a shorted capacitor of polar (Pca21) ZrO2 (111) between Au(111) electrodes, 6 cation planes thick, fcc Au strained to fit the film, abrupt single-domain model, polarization counted from cubic fluorite, at the interface that the polarization points toward by r²SCAN+rVV10 (remark: not checked against measurements; the electrode is strained by up to 6.8%; an electrode reconstructed) => areal density of contacts from the film's O to the electrode's Au 2.2 per nm², shortest length of contacts from the film's O to the electrode's Au 2.25 Å, mean length of contacts from the film's O to the electrode's Au 2.25 Å, areal density of contacts from the film's Zr to the electrode's Au 15.3 per nm², shortest length of contacts from the film's Zr to the electrode's Au 3.06 Å, mean length of contacts from the film's Zr to the electrode's Au 3.34 Å